Task: estimate the r2SCAN result for zirconium replacing silicon at the Frank partial dislocation bordering an inserted extra plane in cubic silicon (Si) (#227) (Burgers vector 1/3⟨111⟩, line along ⟨110⟩, fault plane (111), core structure: 5/7 ring, with every atom fourfold, one defect per 15.4 Å of line).
Answer: shortest interatomic distance from Zr in the bulk crystal (charge state 0) 2.54 Å, Löwdin atomic charge on Zr in the bulk (q = 0) 0.62 e and V_rel in bulk (charge state 0) 6.6 Å³

Task: estimate the r2SCAN result for an interstitial Zr atom in amorphous hydrogenated silicon carbonitride, a-SiCN:H, containing 39 at.% H (charge 0 e, most stable site in each amorphous cell, cell-averaged) (remark: this method missed its lab check; the glass is a bond-switching model).
Answer: nearest-neighbour distance from Zr 1.93 Å